Simulation summary

| Formula | Method | B–H bond length (reacting bond, second reactant) [Å] | Mayer bond order in reactant 2 of the B–H bond involved in the reaction | Hirshfeld (stockholder) charge of boron in the second reactant [e] |
|---|---|---|---|---|
| ligand-exchange pathway from RhHF5 + BH3 to RhH2F4 + BH2F in the gas phase | ωB97X-D3(BJ) | 1.20 | 0.98 | 0.18 |